First-principles data

HSE06 hybrid DFT gives substitutional F at the O site in amorphous InGaZnO4 quenched at 3 K/ps (nearest neighbors of the original O atom: Ga (1.90 Å), Zn (1.92 Å), Zn (2.01 Å), In (2.30 Å)) (remark: a learned potential made the glass; not checked against measurements; one site in one model; a lower form of another sort isn't counted) a (-/+) defect level below the bottom of the conduction band of -1.15 eV.